| Crystal | Symmetry | System | Method | Remark | Result |
|---|---|---|---|---|---|
| amorphous phase of In-Ga-Zn-O with 1:3:2 cation stoichiometry | - | Ga atom (bonded to 4 O at 1.82 to 1.89 Å) (the highest in coupling of 3 such), melt-quench model no. 1, without defects | LAK on r2SCAN geometries | such values missed their lab check; a learned potential made the glass | quadrupole coupling C_Q of ⁷¹Ga 22.3 MHz |
| amorphous In-Ga-Zn oxide (In:Ga:Zn = 10:1:1) | - | O atom (bonded to 3 In and 1 Zn; 2.78 Å from the defect) at an O vacancy (charge 0; the missing O was bonded to 2 In and 1 Ga; nearest metals In at 1.7 Å, In at 1.8 Å, Ga at 2.2 Å, In at 3.6 Å and Zn at 3.8 Å) | LAK on r2SCAN geometries | such values missed their lab check; a learned potential made the glass; it may ionize in a larger cell | quadrupole coupling C_Q of ¹⁷O 1.70 MHz |
| elemental silicon (Si) | - | Au_Si-F_i, charge +1, Cs but nearly C3v symmetry, local vibrational mode: the only one found about its light atoms, mainly a stretch of Si-F | r2SCAN meta-GGA | further local modes may be missing | share of the mode's kinetic energy (on the defect's F) 0.62; share of the mode's kinetic energy (on a Si 1.62 Å from the defect's F) 0.38; angle of the motion from a ⟨111⟩ direction (for the defect's F) 0 degrees |
| clean α-Al2O3(0001) surface | - | C atom (in C2H5Zn; bonded to 3 H and C) of reacted ZnEt2 (split into C2H5Zn (on O) and C2H5 (on Al)), θ = 0.73 nm⁻² | r2SCAN+rVV10 | other products may be lower | shortest bond length C-H 1.09 Å; longest bond length C-H 1.11 Å; bond length C-C 1.53 Å; height above the adsorbate-free surface's top heavy atom 2.6 Å |
| gaseous CoBr(CO)3 | - | name: bromotricarbonylcobalt | B2GP-PLYP-D3(BJ)//ωB97X-D3(BJ) | a ground state's spin is unsure | electronic energy of the singlet relative to the triplet -0.13 eV |
| alpha-quartz SiO2 | P3221 | B on Si's site next to Ga on Si's site, charge -1, C1 symmetry, local vibrational mode: the only one, in a phonon gap | r2SCAN meta-GGA | its lab check passed, but had no case like this; may lie within the host's longitudinal optical band | harmonic wavenumber 913 cm-1; harmonic wavenumber (¹⁰B in place of ¹¹B at the defect's B) 932 cm-1; harmonic wavenumber (³⁰Si in place of ²⁸Si at a nearby Si) 906 cm-1 |
| amorphous oxide of Ga and Zn in the atomic ratio 1:5 | - | O atom (bonded to 1 Ga and 3 Zn at 1.86 to 2.08 Å), melt-quench model no. 1, without defects | r2SCAN meta-GGA | such values missed their lab check; a learned potential made the glass | quadrupole coupling C_Q of ¹⁷O -2.04 MHz; field-gradient asymmetry η 0.81 |
| nickel (Ni) | - | migration of the F interstitial, path: the lowest for long-range travel | RPBE | a loosely converged saddle; this method missed its lab check | lowest principal value of the saddle's elastic dipole less the ground state's orientation average (positive if it expands the crystal) -0.7 eV; middle principal value of the saddle's elastic dipole less the ground state's orientation average (positive if it expands the crystal) -0.6 eV; highest principal value of the saddle's elastic dipole less the ground state's orientation average (positive if it expands the crystal) -0.5 eV |
| gaseous ZrMe2⁺ | - | cation of: dimethylzirconium | ωB97M-V//ωB97X-D3(BJ) | - | ground-state spin multiplicity 2 |
| brookite TiO2 with 4 Sc for Ti and 2 O vacancies in 8 formula units | - | most stable arrangement identified, P1 cell fully relaxed at 0 GPa | r2SCAN+rVV10 | not checked against measurements; the brookite cell is probably only metastable; the brookite cell is partly reconstructed; the brookite cell's phonons weren't tested | mean bond length of Sc 2.095 Å; effective coordination number of Sc 5.7; mean bond length of Ti 1.879 Å; effective coordination number of Ti 4.6 |
| one Mg atom on free-standing pristine monolayer 1T-TiS2 | - | where it lands, in a periodic sheet of 48 atoms | r2SCAN+rVV10 | - | work function (on the atom's side) 4.81 eV |
| pristine TiN(100) | - | reaction [C6H6N]* + Zr(NMe2)4 → NMe2* + [C6H6N]Zr(NMe2)3 (Zr(NMe2)4 = tetrakis(dimethylamido)zirconium) at a full inhibitor layer of aniline (bound by aniline → C6H6N* + ½ H2; 4.5 per nm²), A = 1.78 nm² per cell | optB88-vdW//r2SCAN+rVV10 | not checked against measurements; from a constrained structure, not a true saddle | transition-state energy (relative to the separated reactants) 3.42 eV |
| amorphous Y2Si2O7 | - | reaction Y-O + HF → Y-F + H-O of one molecule with one Y-O bond, at one 2.26 Å bond picked for a low transition state and for a low product, with the attacked Y bonded to 8 O, and the leaving O to 1 Si and 2 Y at angles of 98° and 141° to the bond | PBE0-D3(BJ) on r2SCAN+rVV10 geometries | a learned potential made the glass; the molecule falls apart with no barrier; the attacked bond doesn't fully break | calculated gap of the cell at Γ (in the product) 6.86 eV |
| reduced-density amorphous InGaZnO4 (ρ = 5.24 g cm⁻³) | - | In atom (bonded to 6 O; 2.82 Å from the defect) at interstitial H (charge -1; as a hydroxyl; nearest metals Ga at 2.5 Å, In at 2.6 Å, In at 2.8 Å, In at 2.8 Å and In at 3.1 Å) | r2SCAN meta-GGA | such values missed their lab check, which had only other elements; a learned potential made the glass; metals trap two of the electrons, and in HSE06 such forms are almost never as stable as charge +1; the sign means little, as η is near 1 | quadrupole coupling C_Q of ¹¹⁵In -250 MHz; field-gradient asymmetry η 0.98 |
| a-TiO2 (4.1 OH/nm²) | - | reaction O-H* + HfCp2Me2 → O-Hf(C5H5)2Me* + CH4 (HfCp2Me2 = bis(cyclopentadienyl)dimethylhafnium), 1.46 nm² periodic slab, gas held at 10 Pa | transition-state theory on rev-vdW-DF2//r2SCAN+rVV10 | this method missed its lab check on sticking probabilities; one patch of a glass that a learned potential made | log10 of the net rate per site in s⁻¹, ignoring competing reactions (150 °C) 4.1; log10 of the net rate per site in s⁻¹, ignoring competing reactions (250 °C) 3.5; log10 of the net rate per site in s⁻¹, ignoring competing reactions (350 °C) 2.7; log10 of the net rate per site in s⁻¹, ignoring competing reactions (450 °C) 2.0 |
| Mo(110)-(2×1) with 0.5 ML of O in threefold hollow sites | - | C atom (in C4H10AlO; bonded to 3 H and Al) of reacted AlMe2(OiPr) (split into C4H10AlO (on Mo and O) and CH3 (on Mo)), θ = 0.89 nm⁻² | r2SCAN ΔSCF on r2SCAN+rVV10 geometries | its lab check passed, but had no case like this; other products may be lower; the hole is probably overscreened in this small cell | core-level C 1s binding energy (from the Fermi level, calibrated to one measured line) 284.28 eV |
| oxygen vacancy in amorphous indium–gallium oxide (In:Ga atomic ratio 2:1) | - | sample #5, 180 atoms | HSE06 hybrid DFT | a learned potential made the glass; not checked against measurements; corrected for the glass's own relaxation | long-range migration barrier from the deepest site (charge +2) 1.04 eV |
| Al(N(CH3)2)2(EtCp) adsorbed on Al/Ni-terminated NiAl(110) | - | - | optB88-vdW//rev-vdW-DF2 | the same calculation in rev-vdW-DF2 missed its lab check | adsorption energy (negative if bound) -2.73 eV; formation energy (against Al(s), CH4(g), NH3(g) and H2(g)) 7.26 eV |
| adsorbate-free Si(001)-(2×1) strained biaxially by +1.5% in the surface plane | - | reaction As (adatom) + Si (top layer) → As (top layer) + Si (adatom) (an adatom's exchange into the top layer), A = 2.44 nm² per surface cell | HSE06-D3(BJ)//r2SCAN+rVV10 | not checked against measurements; a bare dimer is flat rather than buckled in some state; a structure isn't fully relaxed; on this stretched face a flat dimer may be lower; the path was followed in a higher electronic state | activation barrier 1.17 eV; reverse barrier (from an intermediate) 1.45 eV |
| a shorted capacitor of polar (Pca21) Hf0.5Zr0.5O2 (001) between W(110) electrodes | - | 8 cation planes thick, ordered alloy, bcc W strained to fit the film, abrupt single-domain model, polarization counted from cubic fluorite, with 1 O removed for each outermost cation at its top interface, polarized toward the top interface, planes counted from the interface that the polarization points away from | r2SCAN+rVV10 | not checked against measurements | density of states at the Fermi level in cation plane 1 0.13 per eV per cation; density of states at the Fermi level in cation plane 2 0.0090 per eV per cation; density of states at the Fermi level in cation plane 3 0.00057 per eV per cation; density of states at the Fermi level in cation plane 4 0.00010 per eV per cation; density of states at the Fermi level in cation plane 5 0.00056 per eV per cation; density of states at the Fermi level in cation plane 6 0.0070 per eV per cation |
| hydroxyl-covered monoclinic HfO2(-111) with OH densities of 2.3 nm⁻² (terminal) and 2.3 nm⁻² (bridging) | - | C atom (bonded to 2 C and S) of intact adsorbed PhSH, θ = 0.76 nm⁻² | HSE06 ΔSCF on r2SCAN+rVV10 geometries | not checked against measurements | core-level C 1s binding-energy shift (relative to C bonded to 2 C and S in gaseous PhSH) -0.74 eV |
| an O vacancy with added S near the interface of amorphous HfO2 on amorphous In3GaZn2O8 | - | 0.1 Å into the amorphous HfO2 from interface 1 | HISS | one site in one model; shallow levels aren't counted; includes a wider rearrangement of the stack | stable charge with the Fermi level at the VBM of amorphous In3GaZn2O8 4 e; stable charge with the Fermi level at the CBM of amorphous In3GaZn2O8 0.00 e |
| amorphous SiOₓ with x = 1.75 (modelled as Si40O70) | - | reaction Si-O + NH3 → Si-NH2 + H-O of one molecule with one Si-O bond, at one 1.63 Å bond picked as typical, with the attacked Si bonded to 3 O and 1 Si, and the leaving O to 2 Si at an angle of 147° to the bond | r2SCAN+rVV10 | the glass is a bond-switching model; other bonds change too | zero-point correction to the energy of the molecule beside the bond before it reacts (relative to the free gas and the empty glass) 0.17 eV |
| reaction of HF with Ge(OH)2F–OSiH3 (model compound for oxidized SiGe) that cleaves the Ge–O linkage in aqueous solution | - | 3 extra explicit H2O, [etchant] = 1 M, associative pathway | LC-ωPBE-D3(BJ)/SMD//B3LYP-D4 | this method missed its lab check; in ωB97M-V/SMD it lies below a neighboring minimum, so is no barrier from that side | Gibbs energy of the third transition state relative to the separated reactants (2 H transfers, 25 °C) 30.1 kJ/mol; Gibbs energy of the fourth transition state relative to the separated reactants (H transfer, 25 °C) 28.5 kJ/mol |